Computed values

BeCo2Si (#123) by r2SCAN => density ρ 6.81 g/cm3, E_coh 4.93 eV atom⁻¹, total DOS at the Fermi energy 0.205 per eV per atom
Ag2P3 (#12) by r2SCAN => density ρ 5.24 g/cm3, energy relative to competing phases 14 meV atom⁻¹, E_coh 3.21 eV atom⁻¹ [experimental value: Ag2P3 (phase not stated): density 4.63 g/cm³ (293 K)]
AlNi8Pb7I8O48 (#1) by HSE06 => density ρ 6.52 g/cm3, energy relative to competing phases 42 meV atom⁻¹
BaAg2SiS4 (I222) by r2SCAN+rVV10 => density ρ 4.67 g/cm3, energy relative to competing phases -25 meV atom⁻¹, E_coh 4.28 eV atom⁻¹
CrGeTe3 (#148) by rev-vdW-DF2 => density ρ 6.03 g/cm3, energy relative to competing phases 19 meV atom⁻¹ [experimental value: density 6.091 g/cm³ (trigonal, 293 K, calculated from X-ray cell)]
Y3AsTe3 (#11) by r2SCAN+rVV10 => density ρ 5.50 g/cm3, energy relative to competing phases 53 meV atom⁻¹, E_coh 5.05 eV atom⁻¹, total DOS at the Fermi energy 0.07 per eV per atom
Zr39C26H (R3), no spin by r2SCAN => density ρ 6.28 g/cm3, E_coh 7.25 eV atom⁻¹, total DOS at the Fermi energy 0.372 per eV per atom
Ni2Ta (#139) by r2SCAN+rVV10 => density ρ 12.92 g/cm3, energy relative to competing phases 8 meV atom⁻¹, E_coh 6.37 eV atom⁻¹, total DOS at the Fermi energy 0.39 per eV per atom
AlRbO2 (#227) by r2SCAN => density ρ 3.71 g/cm3, energy relative to competing phases 22 meV atom⁻¹, E_coh 5.27 eV atom⁻¹
In24AuAs7Se48 (#1) by r2SCAN+rVV10 => density ρ 5.53 g/cm3, energy relative to competing phases 49 meV atom⁻¹, E_coh 3.22 eV atom⁻¹, total DOS at the Fermi energy 0.00 per eV per atom
HfSr2O4 (#138) by r2SCAN => density ρ 6.51 g/cm3, energy relative to competing phases 11 meV atom⁻¹, E_coh 6.49 eV atom⁻¹
Ca3AsP2 (#189) by r2SCAN+rVV10 => density ρ 2.90 g/cm3, energy relative to competing phases 10 meV atom⁻¹, E_coh 4.09 eV atom⁻¹